{"formula": "tetragonal (P42/nmc) Hf0.5Zr0.5O2 with Gd on 12.5% of the cation sites and F on 6.25% of the anion sites", "case": "stress-free, one quasi-random Hf14Zr14Gd4O60F4 cell", "xc": "HSE06 on r²SCAN+rVV10 geometries", "remark": "not checked against measurements; 4f levels left out", "offset of the highest occupied level from that of the polar Pca2_1 phase, aligned at the anions [eV]": -0.06, "CBM relative to the polar Pca21 phase's CBM, anion-aligned [eV]": -0.02}